loss of one H atom from adsorbed CH₂CH₂OH to the Rh(111) surface, leaving CH₂CHOH* and H*
functional: harmonic transition-state theory on optB88-vdW//rev-vdW-DF2
remark: the same calculation in rev-vdW-DF2 missed its lab check on barriers
log10 of the forward rate coefficient in s⁻¹ at 200 °C: 7.4
log10 of the forward rate coefficient in s⁻¹ at 300 °C: 8.4
log10 of the forward rate coefficient in s⁻¹ at 400 °C: 9.1
log10(k_rev/s⁻¹) at 300 °C, per site at unit coverages: 5.7

the reaction SiBr3N(CH3)2* → N(CH3)2* + SiBr3* on Si-terminated TaSi2(10-12)
functional: harmonic transition-state theory on optB88-vdW//rev-vdW-DF2
remark: the same calculation in rev-vdW-DF2 missed its lab check on barriers
log10 of the forward rate coefficient in s⁻¹ at 200 °C: 2.0
log10 of the forward rate coefficient in s⁻¹ at 300 °C: 3.9
log10 of the forward rate coefficient in s⁻¹ at 400 °C: 5.2
log10(k_rev/s⁻¹) at 300 °C, per site at unit coverages: -4.1
log10 of the reaction probability per gas-surface collision at 300 °C: -6.9

surface reaction SiH₂Cl₂* → SiHCl₂* + H* on the Si-terminated IrSi(011) surface (axes b < a < c)
functional: harmonic transition-state theory on rev-vdW-DF2
remark: this method missed its lab check on barriers
log10 of the forward rate coefficient in s⁻¹ at 200 °C: 11.9
log10 of the forward rate coefficient in s⁻¹ at 300 °C: 12.0
log10 of the forward rate coefficient in s⁻¹ at 400 °C: 12.0
log10(k_rev/s⁻¹) at 300 °C, per site at unit coverages: -1.7
log10 of the reaction probability per gas-surface collision at 300 °C: -0.5

AlH₃I* + Cu* → AlH₂I* + CuH* on Al-terminated θ-CuAl₂(001)
functional: harmonic transition-state theory on optB88-vdW//rev-vdW-DF2
remark: the same calculation in rev-vdW-DF2 missed its lab check on barriers; the surface itself rearranges
log10 of the forward rate coefficient in s⁻¹ per surface site at 200 °C, for unit coverages of the reactants: 10.2
log10 of the forward rate coefficient in s⁻¹ per surface site at 300 °C, for unit coverages of the reactants: 10.8
log10 of the forward rate coefficient in s⁻¹ per surface site at 400 °C, for unit coverages of the reactants: 11.2

the reaction SiH3* → SiH2* + H* on Ni-terminated δ-Ni2Si(100) (axes b < a < c)
functional: harmonic transition-state theory on RPBE//rev-vdW-DF2
log10 of the forward rate coefficient in s⁻¹ at 200 °C: 9.9
log10 of the forward rate coefficient in s⁻¹ at 300 °C: 10.5
log10 of the forward rate coefficient in s⁻¹ at 400 °C: 11.0
log10(k_rev/s⁻¹) at 300 °C, per site at unit coverages: 12.8

the reaction Mo((CH3)3CN)2Cl2* + B* → Mo((CH3)3CN)2Cl* + BCl* on Mo(110)
functional: harmonic transition-state theory on r2SCAN+rVV10//rev-vdW-DF2
remark: the same calculation in rev-vdW-DF2 missed its lab check on barriers; the barrier may be far too high, as the path may not begin at the reactant's lowest pose
log10 of the forward rate coefficient in s⁻¹ per surface site at 200 °C, for unit coverages of the reactants: 1.3
log10 of the forward rate coefficient in s⁻¹ per surface site at 300 °C, for unit coverages of the reactants: 3.2
log10 of the forward rate coefficient in s⁻¹ per surface site at 400 °C, for unit coverages of the reactants: 4.6
log10(k_rev/s⁻¹) at 300 °C, per site at unit coverages: 8.0

reaction Ir(acac)(CO)2* → Ir(acac)(CO)* + CO* on Ir(111) precovered with 1.2 acac per nm², 1.61 nm² cell, acac: acetylacetonate
functional: harmonic transition-state theory on r2SCAN+rVV10//rev-vdW-DF2
remark: the same calculation in rev-vdW-DF2 missed its lab check on clean surfaces' barriers; may be too fast, as any rise to the separated fragments isn't counted
log10 of the forward rate coefficient in s⁻¹ at 200 °C: 8.1
log10 of the forward rate coefficient in s⁻¹ at 300 °C: 9.1
log10 of the forward rate coefficient in s⁻¹ at 400 °C: 9.8
log₁₀ of the reaction probability per gas-surface collision at 300 °C, without blocking by the layer: 0.0

TiCl₂* → TiCl* + Cl* on Si-terminated TiSi(210) (b < c < a)
functional: harmonic transition-state theory on optB88-vdW//rev-vdW-DF2
remark: the same calculation in rev-vdW-DF2 missed its lab check on barriers
log10 of the forward rate coefficient in s⁻¹ at 200 °C: 1.9
log10 of the forward rate coefficient in s⁻¹ at 300 °C: 3.9
log10 of the forward rate coefficient in s⁻¹ at 400 °C: 5.3
log10(k_rev/s⁻¹) at 300 °C, per site at unit coverages: 12.7

SiF₂I* dissociation to SiF₂* and I* on C54-phase TiSi₂(131) with mixed Si/Ti termination (indexed with a < b < c)
functional: harmonic transition-state theory on optB88-vdW//rev-vdW-DF2
remark: the same calculation in rev-vdW-DF2 missed its lab check on barriers
log10 of the forward rate coefficient in s⁻¹ at 200 °C: 12.4
log10 of the forward rate coefficient in s⁻¹ at 300 °C: 12.4
log10 of the forward rate coefficient in s⁻¹ at 400 °C: 12.5
log10(k_rev/s⁻¹) at 300 °C, per site at unit coverages: 8.6

dissociation of Al(CH₃CH(CH₂)CH₃)2(Me-amd)* into Al(CH₃CH(CH₂)CH₃)(Me-amd)* and CH₃CH(CH₂)CH₃* on Al/Ni-terminated NiAl(110), Me-amd: N,N'-dimethylacetamidinate
functional: harmonic transition-state theory on optB88-vdW//rev-vdW-DF2
remark: the same calculation in rev-vdW-DF2 missed its lab check on barriers
log10 of the forward rate coefficient in s⁻¹ at 200 °C: 10.4
log10 of the forward rate coefficient in s⁻¹ at 300 °C: 10.9
log10 of the forward rate coefficient in s⁻¹ at 400 °C: 11.3
log10(k_rev/s⁻¹) at 300 °C, per site at unit coverages: 7.9
log10 of the reaction probability per gas-surface collision at 300 °C: 0.0

surface dissociation step CH₃N(CH₃)CHCH(CH₃)O* + * → CH₃CHCHN(CH₃)CH₃* + O* on Ni/Si-terminated NiSi(111)
functional: harmonic transition-state theory on r2SCAN+rVV10//rev-vdW-DF2
remark: the same calculation in rev-vdW-DF2 missed its lab check on barriers
log10 of the forward rate coefficient in s⁻¹ at 200 °C: 2.6
log10 of the forward rate coefficient in s⁻¹ at 300 °C: 4.5
log10 of the forward rate coefficient in s⁻¹ at 400 °C: 5.9
log10(k_rev/s⁻¹) at 300 °C, per site at unit coverages: -5.9

CH₃Br* → CH₃* + Br* on the Si-terminated tetragonal MoSi₂(112) surface
functional: harmonic transition-state theory on RPBE//rev-vdW-DF2
log10 of the forward rate coefficient in s⁻¹ at 200 °C: 5.4
log10 of the forward rate coefficient in s⁻¹ at 300 °C: 6.5
log10 of the forward rate coefficient in s⁻¹ at 400 °C: 7.3
log10(k_rev/s⁻¹) at 300 °C, per site at unit coverages: -12.7
log10 of the reaction probability per gas-surface collision at 300 °C: -8.7

reaction Ti(CH3CH(CH3)O)2(NH2)* → Ti(CH3CH(CH3)O)(NH2)* + CH3CH(CH3)O* on N/Ti-terminated TiN(100)
functional: harmonic transition-state theory on optB88-vdW//rev-vdW-DF2
remark: the same calculation in rev-vdW-DF2 missed its lab check on barriers
log10 of the forward rate coefficient in s⁻¹ at 200 °C: -1.7
log10 of the forward rate coefficient in s⁻¹ at 300 °C: 0.9
log10 of the forward rate coefficient in s⁻¹ at 400 °C: 2.7
log10(k_rev/s⁻¹) at 300 °C, per site at unit coverages: 8.0

SiF₃I* dissociation to SiF₂I* + F* over the Ru/Si-terminated CsCl-type RuSi(110) slab
functional: harmonic transition-state theory on optB88-vdW//rev-vdW-DF2
remark: the same calculation in rev-vdW-DF2 missed its lab check on barriers; only an estimate, as no saddle converged
log10 of the forward rate coefficient in s⁻¹ at 200 °C: 1.2
log10 of the forward rate coefficient in s⁻¹ at 300 °C: 3.1
log10 of the forward rate coefficient in s⁻¹ at 400 °C: 4.4
log10(k_rev/s⁻¹) at 300 °C, per site at unit coverages: -4.3
log10 of the reaction probability per gas-surface collision at 300 °C: -8.6

ligand-loss step Al(N(CH₃)₂)3Cl(ad) → Al(N(CH₃)₂)2Cl(ad) + N(CH₃)₂(ad) on the Al-terminated Al₃Ti(110) slab
functional: harmonic transition-state theory on RPBE//rev-vdW-DF2
log10 of the forward rate coefficient in s⁻¹ at 200 °C: 9.0
log10 of the forward rate coefficient in s⁻¹ at 300 °C: 9.8
log10 of the forward rate coefficient in s⁻¹ at 400 °C: 10.3
log10(k_rev/s⁻¹) at 300 °C, per site at unit coverages: -0.8

the reaction cyclo[CH(SiCl3)CHCHCHCH]* → (Cp)* + SiCl3* on Co/Si-terminated CoSi(100)
functional: harmonic transition-state theory on RPBE//rev-vdW-DF2
log10 of the forward rate coefficient in s⁻¹ at 200 °C: -2.9
log10 of the forward rate coefficient in s⁻¹ at 300 °C: -0.2
log10 of the forward rate coefficient in s⁻¹ at 400 °C: 1.8
log10(k_rev/s⁻¹) at 300 °C, per site at unit coverages: -7.6
log10 of the reaction probability per gas-surface collision at 300 °C: -19.0

the reaction AlHBr* → AlBr* + H* on Al/Sc-terminated Al3Sc(111)
functional: harmonic transition-state theory on rev-vdW-DF2
remark: this method missed its lab check on barriers
log10 of the forward rate coefficient in s⁻¹ at 200 °C: 9.2
log10 of the forward rate coefficient in s⁻¹ at 300 °C: 9.9
log10 of the forward rate coefficient in s⁻¹ at 400 °C: 10.4
log10(k_rev/s⁻¹) at 300 °C, per site at unit coverages: 8.7

fragmentation of adsorbed Si₃H₈ into SiH₃SiH₂ and SiH₃ adspecies on Si-terminated t-WSi₂(112)
functional: harmonic transition-state theory on r2SCAN+rVV10//rev-vdW-DF2
remark: the same calculation in rev-vdW-DF2 missed its lab check on barriers
log10 of the forward rate coefficient in s⁻¹ at 200 °C: 7.5
log10 of the forward rate coefficient in s⁻¹ at 300 °C: 8.3
log10 of the forward rate coefficient in s⁻¹ at 400 °C: 8.9
log10(k_rev/s⁻¹) at 300 °C, per site at unit coverages: -5.4
log10 of the reaction probability per gas-surface collision at 300 °C: -3.9

the reaction W((CH3)3CN)* + O* → W(CH3C(CH2)(CH3)N)* + OH* on W(110)
functional: harmonic transition-state theory on optB88-vdW//rev-vdW-DF2
remark: the same calculation in rev-vdW-DF2 missed its lab check on barriers; a bond is so stretched that an adsorbate may be little more than its pieces; a ligand is bound by another atom than usual; the barrier may be far too high, as the path may not begin at the reactant's lowest pose
log10 of the forward rate coefficient in s⁻¹ per surface site at 200 °C, for unit coverages of the reactants: -9.2
log10 of the forward rate coefficient in s⁻¹ per surface site at 300 °C, for unit coverages of the reactants: -5.4
log10 of the forward rate coefficient in s⁻¹ per surface site at 400 °C, for unit coverages of the reactants: -2.7

reaction Ru(dmbd)(CO)3* + O* → Ru(CO)3* + CH3C(CH2)C(CH3)CH2O* on Ru(10-15), dmbd: 2,3-dimethylbutadiene
functional: harmonic transition-state theory on RPBE//rev-vdW-DF2
remark: only an estimate, as no saddle converged
log10 of the forward rate coefficient in s⁻¹ per surface site at 200 °C, for unit coverages of the reactants: -9.8
log10 of the forward rate coefficient in s⁻¹ per surface site at 300 °C, for unit coverages of the reactants: -5.2
log10 of the forward rate coefficient in s⁻¹ per surface site at 400 °C, for unit coverages of the reactants: -2.0
log10(k_rev/s⁻¹) at 300 °C, per site at unit coverages: -13.1

Ta(CH₃CH(CH₂)CH₃)Br₄* → TaBr₄* + CH₃CH(CH₂)CH₃* on the Al-terminated Al₃Ta(110) surface
functional: harmonic transition-state theory on rev-vdW-DF2
remark: this method missed its lab check on barriers; the barrier may be too low, as DFT didn't follow the whole path
log10 of the forward rate coefficient in s⁻¹ at 200 °C: 11.4
log10 of the forward rate coefficient in s⁻¹ at 300 °C: 11.6
log10 of the forward rate coefficient in s⁻¹ at 400 °C: 11.7
log10(k_rev/s⁻¹) at 300 °C, per site at unit coverages: 0.2

*CHC(CH)N → *CHCCH + *N on CoSi₂(111) (Si-terminated)
functional: harmonic transition-state theory on optB88-vdW//rev-vdW-DF2
remark: the same calculation in rev-vdW-DF2 missed its lab check on barriers; the surface itself rearranges; a much lower path may exist
log10 of the forward rate coefficient in s⁻¹ at 200 °C: -3.1
log10 of the forward rate coefficient in s⁻¹ at 300 °C: -0.2
log10 of the forward rate coefficient in s⁻¹ at 400 °C: 1.9
log10(k_rev/s⁻¹) at 300 °C, per site at unit coverages: 7.6

reaction Cu(cod)* + O* → Cu(cyclo[CH2CH2CHCHCH2CHCHCH])* + OH* on Cu(111), cod: 1,5-cyclooctadiene
functional: harmonic transition-state theory on RPBE//rev-vdW-DF2
remark: a lower minimum lies just before the saddle
log10 of the forward rate coefficient in s⁻¹ per surface site at 200 °C, for unit coverages of the reactants: 5.5
log10 of the forward rate coefficient in s⁻¹ per surface site at 300 °C, for unit coverages of the reactants: 6.8
log10 of the forward rate coefficient in s⁻¹ per surface site at 400 °C, for unit coverages of the reactants: 7.7

reaction SiClI2* → SiI2* + Cl* on Si-terminated ZrSi2(021) (axes c < a < b)
functional: harmonic transition-state theory on r2SCAN+rVV10//rev-vdW-DF2
remark: the same calculation in rev-vdW-DF2 missed its lab check on barriers; the saddle has no imaginary mode on a rigid slab; the surface itself rearranges; the saddle is mainly another motion than the bond's breaking
log10 of the forward rate coefficient in s⁻¹ at 200 °C: 7.0
log10 of the forward rate coefficient in s⁻¹ at 300 °C: 7.9
log10 of the forward rate coefficient in s⁻¹ at 400 °C: 8.5
log10(k_rev/s⁻¹) at 300 °C, per site at unit coverages: 1.3